Relaxed structures from a DFT study of interstitial Cu inside the layer in free-standing monolayer 1T-PtSe2

They can include metastable forms and reference structures, such as a clean host or a free molecule. Learned potentials proposed many of the starting structures, and made any amorphous part.

A slab (CuPt25Se50, charge -2, net moment 1 μB), relaxed in HSE06:
76
Lattice="18.4601 0 0 -9.23 15.9869 0 0 0 19" pbc="T T F"
Se 2.062 1.341 8.016
Se 9.101 13.531 8.016
Pt -9.042 15.879 8.029
Se 16.553 1.101 8.12
Se 5.54 1.116 8.187
Se 9.23 1.094 8.196
Se 12.935 1.069 8.204
Se 3.706 4.323 8.249
Se 7.385 4.286 8.243
Se 11.075 4.264 8.228
Se 14.772 4.251 8.203
Se 9.211 7.449 8.243
Se 12.898 7.447 8.195
Se -1.853 7.461 8.211
Se 7.339 10.617 8.249
Se 11.034 10.632 8.186
Se -3.724 10.664 8.173
Se -0.012 10.665 8.201
Se -5.603 13.893 8.177
Se -1.867 13.881 8.173
Se 1.843 13.862 8.212
Se 0.013 4.281 8.259
Se 1.845 7.472 8.261
Se 5.533 7.464 8.265
Se 3.682 10.654 8.261
Se 5.529 13.836 8.259
Pt 3.663 0.041 9.473
Pt 7.369 0.016 9.488
Pt 11.075 0.007 9.505
Pt -1.821 3.182 9.523
Pt 5.532 3.217 9.536
Pt 9.231 3.203 9.53
Pt 12.938 3.189 9.517
Pt -0.016 6.413 9.549
Pt 11.072 6.392 9.53
Pt 14.762 6.393 9.505
Pt -1.874 9.609 9.492
Pt 1.817 9.609 9.547
Pt 9.211 9.588 9.535
Pt 12.901 9.597 9.488
Pt -3.731 12.812 9.461
Pt -0.028 12.805 9.492
Pt 3.669 12.795 9.549
Pt 11.026 12.795 9.473
Pt 5.564 15.974 9.523
Pt 1.855 3.258 9.564
Pt 3.68 6.424 9.582
Pt 7.377 6.399 9.564
Pt 5.507 9.588 9.582
Pt 7.337 12.752 9.563
Cu 18.446 0.01 10.722
Se 3.686 2.136 10.819
Se 7.379 2.125 10.818
Se 11.084 2.125 10.816
Se 14.797 2.116 10.802
Se -1.866 5.346 10.83
Se 12.932 5.327 10.816
Se -3.707 8.544 10.799
Se 11.08 8.535 10.818
Se -0.046 8.562 10.831
Se -5.558 11.741 10.77
Se -1.889 11.749 10.776
Se 1.793 11.747 10.831
Se 9.224 11.728 10.819
Se -3.717 14.93 10.771
Se -0.022 14.926 10.799
Se 3.668 14.93 10.831
Se 5.527 5.337 10.869
Se 9.235 5.326 10.851
Se 1.822 5.393 10.897
Se 7.372 8.533 10.869
Se 3.641 8.556 10.893
Se 5.471 11.714 10.898
Se -7.211 14.822 10.915
Se 0.014 2.357 10.984
Se 7.197 14.797 10.984

A slab (CuPt25Se50, charge +1, net moment 2 μB), relaxed in r2SCAN+rVV10:
76
Lattice="18.4222 0 0 -9.2111 15.9541 0 0 0 19" pbc="T T F"
Se 9.086 13.63 7.849
Se 5.542 1.085 7.933
Se 9.227 1.052 7.941
Se 16.541 1.088 7.883
Se 1.942 1.269 7.857
Se 11.092 4.233 7.941
Se 7.385 4.252 7.931
Se 5.531 7.444 7.946
Se 9.222 7.432 7.93
Se 12.914 7.437 7.941
Se -3.692 10.64 7.94
Se 11.044 10.611 7.931
Se -1.849 13.832 7.94
Se -5.57 13.852 7.901
Se 12.952 1.034 7.978
Se 14.793 4.221 7.978
Se 0.025 4.263 8.025
Se 3.671 4.266 7.978
Se -1.823 7.442 7.981
Se 1.834 7.455 7.996
Se -0.003 10.639 7.975
Se 3.673 10.639 7.995
Se 7.353 10.642 7.977
Se 1.855 13.813 7.98
Se 5.532 13.802 8.023
Pt -9.104 15.888 8.736
Pt 3.675 0.065 9.218
Pt 10.994 12.738 9.217
Pt -3.718 12.783 9.244
Pt 7.367 0.006 9.264
Pt -1.804 3.171 9.335
Pt 5.546 3.204 9.267
Pt 9.232 3.184 9.258
Pt 12.927 3.173 9.287
Pt -3.673 6.372 9.284
Pt 0.004 6.393 9.337
Pt 3.694 6.399 9.299
Pt 7.382 6.374 9.262
Pt 11.07 6.368 9.258
Pt 9.21 9.55 9.266
Pt -1.855 9.582 9.287
Pt 1.83 9.58 9.318
Pt 5.518 9.556 9.298
Pt 12.89 9.571 9.264
Pt -0.014 12.771 9.287
Pt 3.677 12.755 9.335
Pt 1.857 15.95 9.283
Pt 5.563 15.932 9.333
Pt 1.87 3.238 9.371
Pt 7.343 12.717 9.369
Se -7.49 14.959 10.41
Se 3.73 2.134 10.626
Se 7.386 2.136 10.585
Se 11.067 2.128 10.596
Se 14.767 2.111 10.638
Se -1.854 5.32 10.641
Se 5.549 5.322 10.601
Se 9.228 5.309 10.582
Se 12.902 5.306 10.597
Se -3.701 8.508 10.598
Se -0.021 8.531 10.64
Se 3.684 8.511 10.633
Se 7.378 8.488 10.6
Se 11.054 8.491 10.585
Se -5.562 11.726 10.564
Se -1.885 11.725 10.588
Se 1.813 11.709 10.639
Se 9.228 11.657 10.624
Se -3.725 14.91 10.564
Se -0.008 14.906 10.597
Se 3.678 14.9 10.64
Se 1.874 5.377 10.674
Se 5.493 11.644 10.673
Se 7.081 14.681 10.948
Se 0.039 2.486 10.952
Cu 17.996 0.249 11.151

A slab (CuPt25Se50, charge +1), relaxed in rev-vdW-DF2:
76
Lattice="18.5935 0 0 -9.2967 16.1024 0 0 0 19" pbc="T T F"
Se 2.071 1.202 7.964
Se 16.529 1.193 7.966
Se 9.293 13.707 7.962
Pt -9.291 16.099 7.971
Se 5.559 1.071 8.191
Se 9.297 1.066 8.204
Se 13.036 1.069 8.19
Se 0.001 4.268 8.198
Se 3.704 4.28 8.195
Se 7.43 4.291 8.203
Se 11.163 4.29 8.201
Se 14.889 4.278 8.191
Se -1.848 7.51 8.218
Se 1.85 7.51 8.22
Se 5.57 7.519 8.209
Se 9.296 7.522 8.202
Se 13.023 7.518 8.204
Se -3.717 10.745 8.215
Se 0.001 10.735 8.219
Se 3.718 10.746 8.219
Se 7.442 10.754 8.194
Se 11.149 10.753 8.19
Se -1.868 13.949 8.215
Se 1.869 13.949 8.216
Se -5.601 13.969 8.193
Se 5.602 13.968 8.197
Pt 3.669 0.007 9.527
Pt 7.426 0 9.528
Pt 11.169 0 9.529
Pt 14.925 0.006 9.529
Pt 1.84 3.175 9.533
Pt 5.564 3.213 9.525
Pt 9.297 3.219 9.524
Pt 13.029 3.213 9.522
Pt 16.754 3.175 9.53
Pt -3.713 6.43 9.529
Pt 0 6.417 9.544
Pt 3.712 6.431 9.534
Pt 7.436 6.442 9.527
Pt 11.157 6.442 9.524
Pt -5.584 9.671 9.528
Pt -1.862 9.66 9.54
Pt 1.861 9.661 9.543
Pt 5.583 9.672 9.533
Pt 9.296 9.677 9.524
Pt -3.74 12.894 9.539
Pt 0 12.885 9.54
Pt 3.74 12.894 9.543
Pt 7.468 12.922 9.532
Pt 11.126 12.921 9.526
Cu -9.291 16.1 10.746
Se 7.43 2.15 10.847
Se 11.164 2.15 10.846
Se 9.297 5.367 10.847
Se 13.016 5.359 10.847
Se 7.445 8.593 10.85
Se 11.15 8.593 10.847
Se 3.704 2.137 10.869
Se 14.89 2.138 10.867
Se -1.864 5.333 10.856
Se 1.861 5.334 10.86
Se 5.577 5.359 10.85
Se -3.726 8.584 10.859
Se -0.001 8.575 10.865
Se 3.725 8.585 10.864
Se -5.609 11.822 10.852
Se -1.872 11.816 10.862
Se 1.871 11.817 10.864
Se 5.609 11.824 10.858
Se 9.298 11.826 10.868
Se -3.747 15.049 10.852
Se 0 15.037 10.859
Se 3.747 15.05 10.854
Se -0.003 2.361 11.038
Se -7.248 14.919 11.035
Se 7.252 14.924 11.037

A slab (CuPt25Se50, net moment 1 μB), relaxed in rev-vdW-DF2:
76
Lattice="18.5935 0 0 -9.2967 16.1024 0 0 0 19" pbc="T T F"
Se 2.016 1.459 7.923
Se 9.041 13.626 7.923
Se -5.621 13.98 7.935
Se 5.621 1.14 8.039
Se -3.729 10.724 8.039
Se 11.12 10.665 8.038
Se -1.855 13.971 8.039
Se 13.085 1.04 8.109
Se 9.33 1.075 8.082
Se 16.753 1.063 8.058
Se 7.468 4.311 8.113
Se 11.201 4.268 8.102
Se 14.938 4.25 8.109
Se -1.835 7.511 8.13
Se 9.297 7.479 8.112
Se 13.031 7.485 8.082
Se 0.001 10.734 8.129
Se 1.875 13.936 8.13
Se 0.047 4.335 8.196
Se 3.737 4.37 8.159
Se 1.861 7.533 8.207
Se 5.578 7.514 8.168
Se 3.704 10.724 8.206
Se 7.381 10.681 8.159
Se 5.566 13.894 8.196
Pt -8.993 15.927 8.345
Pt 3.703 0.084 9.259
Pt -3.762 12.907 9.312
Pt 11.076 12.853 9.258
Pt 7.435 0.015 9.375
Pt 5.605 3.244 9.43
Pt 9.33 3.212 9.423
Pt 13.068 3.19 9.431
Pt -3.701 6.422 9.425
Pt 11.18 6.416 9.423
Pt 9.29 9.626 9.43
Pt -1.885 9.678 9.423
Pt 13.001 9.656 9.374
Pt -0.027 12.896 9.423
Pt 1.885 16.097 9.425
Pt -1.789 3.189 9.472
Pt 1.903 3.321 9.545
Pt 7.453 6.432 9.469
Pt -0.003 6.469 9.521
Pt 3.727 6.476 9.527
Pt 5.552 9.637 9.527
Pt 1.832 9.677 9.517
Pt 7.372 12.794 9.544
Pt 3.694 12.87 9.521
Pt 5.641 16.058 9.472
Se -7.62 15.134 10.314
Se -5.629 11.86 10.626
Se -3.789 15.048 10.627
Se 3.764 2.133 10.742
Se 7.459 2.139 10.733
Se 11.191 2.138 10.746
Se 13.041 5.342 10.746
Se -3.746 8.595 10.728
Se 11.174 8.573 10.732
Se 9.332 11.776 10.742
Se -1.937 11.853 10.702
Se -0.02 15.049 10.728
Se 14.934 2.113 10.769
Se 9.331 5.348 10.765
Se -1.881 5.356 10.786
Se 5.602 5.363 10.808
Se -0.057 8.63 10.818
Se 7.453 8.569 10.808
Se 1.795 11.837 10.818
Se 3.718 15.053 10.786
Cu 18.212 0.22 10.924
Se 1.868 5.451 10.897
Se 3.687 8.606 10.871
Se 5.51 11.759 10.897
Se 0.046 2.495 11.077
Se 7.159 14.815 11.077

A slab (CuPt25Se50, charge -1), relaxed in r2SCAN+rVV10:
76
Lattice="18.4222 0 0 -9.2111 15.9541 0 0 0 19" pbc="T T F"
Se -5.572 13.853 7.942
Se 5.583 1.144 8.032
Se 16.546 1.084 7.957
Se 1.974 1.419 7.978
Se 11.013 10.548 8.031
Se -3.699 10.618 8.016
Se 8.97 13.536 7.977
Se -1.833 13.849 8.016
Se 12.95 1.039 8.083
Se 9.24 1.08 8.061
Se 11.082 4.238 8.086
Se 14.787 4.22 8.083
Se 7.393 4.281 8.114
Se -1.82 7.437 8.108
Se 9.201 7.411 8.114
Se 12.897 7.413 8.061
Se 0.006 10.633 8.102
Se 1.861 13.813 8.108
Se 0.05 4.294 8.193
Se 3.701 4.327 8.168
Se 5.529 7.444 8.168
Se 1.848 7.46 8.194
Se 3.675 10.624 8.194
Se 7.314 10.586 8.168
Se 5.517 13.765 8.193
Pt -9.003 15.834 8.464
Pt 3.692 0.086 9.263
Pt 10.983 12.715 9.263
Pt -3.719 12.784 9.291
Pt 7.376 0.015 9.361
Pt 11.074 -0.001 9.401
Pt -1.792 3.177 9.443
Pt 5.552 3.217 9.435
Pt 9.239 3.188 9.413
Pt 12.937 3.167 9.404
Pt -3.673 6.365 9.401
Pt 11.071 6.36 9.413
Pt 9.202 9.538 9.435
Pt -1.865 9.587 9.396
Pt 12.886 9.559 9.361
Pt -0.024 12.777 9.396
Pt 5.564 15.919 9.443
Pt -0.005 6.411 9.504
Pt 3.689 6.418 9.525
Pt 7.379 6.376 9.473
Pt 1.815 9.589 9.497
Pt 5.498 9.551 9.524
Pt 3.657 12.754 9.504
Pt 1.88 3.29 9.553
Pt 7.302 12.681 9.553
Se -7.53 14.984 10.277
Se -5.551 11.734 10.615
Se -3.726 14.895 10.615
Se 3.731 2.111 10.742
Se 7.394 2.115 10.725
Se 11.085 2.118 10.725
Se 14.79 2.097 10.729
Se 12.92 5.296 10.725
Se -3.702 8.516 10.708
Se 11.077 8.494 10.725
Se -1.91 11.74 10.673
Se 9.248 11.668 10.741
Se -0.015 14.903 10.708
Se -1.87 5.321 10.77
Se 5.543 5.319 10.813
Se 9.243 5.3 10.763
Se 7.377 8.495 10.813
Se -0.059 8.557 10.796
Se 1.772 11.727 10.796
Se 3.669 14.914 10.77
Cu 18.029 0.227 10.948
Se 1.842 5.42 10.896
Se 3.644 8.533 10.862
Se 5.439 11.649 10.895
Se 0.013 2.476 11.058
Se 7.074 14.705 11.057

A slab (CuPt25Se50, charge -1), relaxed in rev-vdW-DF2:
76
Lattice="18.5935 0 0 -9.2967 16.1024 0 0 0 19" pbc="T T F"
Se 16.69 1.099 7.947
Se -5.621 13.98 7.935
Se 5.637 1.153 8.022
Se 1.988 1.426 7.969
Se 11.117 10.644 8.022
Se -3.731 10.715 8.009
Se 9.056 13.667 7.968
Se -1.848 13.976 8.009
Se 13.073 1.047 8.076
Se 9.328 1.088 8.054
Se 7.463 4.319 8.105
Se 11.186 4.277 8.078
Se 14.926 4.258 8.076
Se -1.835 7.504 8.102
Se 9.287 7.479 8.105
Se 13.019 7.48 8.054
Se 0.007 10.731 8.096
Se 1.881 13.94 8.101
Se 0.05 4.332 8.188
Se 3.733 4.362 8.16
Se 1.866 7.527 8.187
Se 5.581 7.513 8.16
Se 3.711 10.723 8.187
Se 7.385 10.689 8.16
Se 5.571 13.893 8.187
Pt -9.098 15.988 8.454
Pt 3.727 0.084 9.255
Pt 11.088 12.833 9.254
Pt -3.752 12.901 9.284
Pt 7.447 0.013 9.354
Pt -1.811 3.207 9.438
Pt 5.604 3.244 9.429
Pt 9.326 3.216 9.406
Pt 13.058 3.196 9.397
Pt -3.706 6.423 9.395
Pt 11.174 6.418 9.406
Pt 9.289 9.627 9.428
Pt 13.009 9.647 9.354
Pt -1.881 9.675 9.39
Pt -0.022 12.894 9.39
Pt 1.881 16.1 9.395
Pt 5.615 16.067 9.438
Pt 7.449 6.434 9.467
Pt -0.004 6.469 9.5
Pt 3.725 6.474 9.518
Pt 5.552 9.64 9.518
Pt 1.834 9.676 9.491
Pt 3.693 12.872 9.5
Pt 1.897 3.317 9.551
Pt 7.372 12.801 9.55
Se -7.605 15.125 10.257
Se -5.603 11.843 10.607
Se -3.761 15.033 10.607
Se 3.767 2.129 10.738
Se 7.464 2.134 10.719
Se 11.189 2.137 10.719
Se 14.927 2.117 10.726
Se 13.041 5.344 10.719
Se -3.735 8.594 10.703
Se 11.181 8.572 10.719
Se -1.926 11.847 10.669
Se 9.336 11.776 10.737
Se -0.013 15.04 10.703
Se 9.33 5.348 10.757
Se -1.885 5.37 10.769
Se 5.596 5.366 10.807
Se -0.056 8.635 10.792
Se 7.447 8.573 10.807
Se 1.791 11.833 10.792
Se 3.703 15.05 10.769
Se 1.86 5.468 10.894
Se 3.681 8.61 10.856
Se 5.492 11.758 10.893
Cu 18.164 0.248 10.965
Se 0.012 2.512 11.065
Se 7.127 14.836 11.065

A slab (CuPt25Se50, charge -2, net moment 1 μB), relaxed in rev-vdW-DF2:
76
Lattice="18.5935 0 0 -9.2967 16.1024 0 0 0 19" pbc="T T F"
Pt 0.001 0.216 8.022
Se 2.192 1.14 7.985
Se 16.402 1.137 7.987
Se 9.296 13.891 8.087
Se 5.635 1.073 8.235
Se 12.959 1.072 8.236
Se 0 4.224 8.167
Se 3.756 4.283 8.178
Se 7.456 4.302 8.234
Se 11.138 4.302 8.233
Se 14.838 4.282 8.178
Se -1.869 7.498 8.167
Se 1.869 7.498 8.167
Se 5.6 7.519 8.191
Se 9.297 7.534 8.221
Se 12.994 7.519 8.19
Se -3.723 10.746 8.207
Se 0 10.736 8.199
Se 3.723 10.746 8.208
Se 7.446 10.768 8.197
Se 11.147 10.768 8.197
Se -5.558 13.976 8.244
Se 5.558 13.976 8.245
Se 9.297 1.083 8.256
Se -1.852 13.964 8.253
Se 1.852 13.964 8.254
Pt 1.872 3.176 9.49
Pt 5.59 3.222 9.548
Pt 13.004 3.222 9.548
Pt 16.722 3.175 9.489
Pt 0 6.411 9.477
Pt 3.723 6.434 9.505
Pt 14.871 6.434 9.504
Pt 7.442 6.457 9.545
Pt 11.152 6.457 9.545
Pt -1.858 9.644 9.511
Pt 1.858 9.644 9.511
Pt -5.583 9.676 9.524
Pt 5.583 9.676 9.524
Pt 9.297 9.699 9.533
Pt -7.446 12.938 9.531
Pt 7.446 12.938 9.532
Pt 9.297 3.229 9.576
Pt -3.714 12.878 9.563
Pt 0 12.864 9.564
Pt 3.713 12.878 9.564
Pt -5.529 16.1 9.569
Pt -1.842 16.095 9.595
Pt 1.842 16.095 9.596
Pt 5.529 16.1 9.571
Cu 0 0 10.709
Se -1.851 5.351 10.809
Se 1.851 5.352 10.81
Se -3.711 8.579 10.84
Se 0 8.552 10.821
Se 3.711 8.579 10.841
Se 9.297 11.866 10.839
Se 3.718 2.153 10.855
Se 7.437 2.151 10.903
Se 11.157 2.151 10.903
Se 14.876 2.153 10.855
Se 5.569 5.382 10.855
Se 9.297 5.39 10.888
Se 13.025 5.382 10.855
Se 7.437 8.617 10.855
Se 11.157 8.617 10.855
Se -5.575 11.806 10.871
Se -1.855 11.77 10.871
Se 1.855 11.77 10.872
Se 5.575 11.806 10.873
Se -3.68 14.994 10.934
Se 0 14.99 10.929
Se 3.679 14.993 10.935
Se 0 2.339 10.96
Se -7.257 14.965 11.014
Se 7.258 14.965 11.015
